Computed values

* cubic In3Sn (111) [Pm-3m, #221], t_film = 10.8 Å: HISS theoretical band gap 0.0 eV [expt.: bulk In3Sn (I4/mmm): band gap = 0 eV (a metal, no gap)]